Q: What does r²SCAN give for the (100) surface of LaNi2As2 in P4/nmm (no spin)?
A: The surface energy γ is 1.02 J/m2.

Q: What does r²SCAN give for ZnBe2Te3 in Imm2, no. 44?
A: The magnetic moment is 0.00 μB/atom.

Q: What does r2SCAN+rVV10 give for Sr2Sc2O5 in Ima2, no. 46?
A: The modulus of rigidity (G) is 59 GPa and the Young's modulus of elasticity is 152 GPa.

Q: What does the study of adsorption in HSE06+D4 (starting from r2SCAN's structures) give for a (10-10)-oriented Y2Ni12Si7 surface in P-6, no. 174 (remark: on one of two sides that nearly tie)?
A: The ΔE_ads(CO) at the HSE06-D4 level is -1.90 eV and the hydrogen adsorption energy minus CO adsorption energy from HSE06 with the D4 dispersion correction is 0.92 eV.

Task: estimate the r2SCAN+U result for Ni3O4 in Cmmm, no. 65.
Answer: average volume per atom 9.9 Å³/atom

Q: What does r²SCAN give for a (110)-oriented cobalt tantalate surface in P42/mnm, no. 136?
A: The surface energy γ is 1.03 J/m2.

Q: What does HSE06 give for Ti2SnO6 in C2/m?
A: The computed direct band gap is 4.21 eV, the computed band gap with SOC is 4.02 eV, the mass per unit volume is 5.03 g/cm³ and the decomposition energy ΔE_d (compound minus competing phases) is 83 meV per atom.

Q: What does r²SCAN give for Ca3MgGe2O8 in P21/c, no. 14?
A: The mass per unit volume is 3.94 g/cm³, the decomposition energy ΔE_d (compound minus competing phases) is 40 meV per atom and the cohesion energy is 5.45 eV atom⁻¹.